Calculated properties

1. gaseous Ru(CO)2(CNMe), name: dicarbonyl(methyl isocyanide)ruthenium: ωB97M-V//ωB97X-D3(BJ) Ru 4d share of the extra electron's orbital in the relaxed anion 37 %, C 2p share of the extra electron's orbital in the relaxed anion 26 %, C 2s share of the extra electron's orbital in the relaxed anion 12 %, O 2p share of the extra electron's orbital in the relaxed anion 7 %, N 2p share of the extra electron's orbital in the relaxed anion 6 %, share of the extra electron's orbital in the relaxed anion that lies outside the free atoms' occupied shells 11 %
2. neutral Br atom interacting with a neutral Lu atom in vacuum, lowest electronic state found, spin-unrestricted: scalar-relativistic ωB97M-V (remark: unlike r2SCAN's) net number of unpaired spins (0.9 Å apart) 0.00, net number of unpaired spins (1 Å apart) 2
3. Sc2Au2Sn [P4/mbm, #127], r2SCAN structure: PBEsol + Boltzmann transport with a constant mean free path (remark: the same calculation in r2SCAN missed its lab check; so anisotropic that a polycrystal's value can lie far from the mean) ordinary weak-field Hall coefficient at 295 K (negative if electron-like) (field along a) -1.24 ×10⁻¹⁰ m³/C, ordinary weak-field Hall coefficient at 295 K (negative if electron-like) (field along c) 5.72 ×10⁻¹⁰ m³/C, ordinary weak-field Hall coefficient at 295 K (negative if electron-like) (averaged over directions) 1.08 ×10⁻¹⁰ m³/C
4. Hf(NMe2)4 adsorbed on bare GaN(10-10), coverage 0.55 per nm², intact: ωB97M-V//r²SCAN+rVV10 (remark: not checked against measurements) adsorption energy (negative if bound) -5.06 eV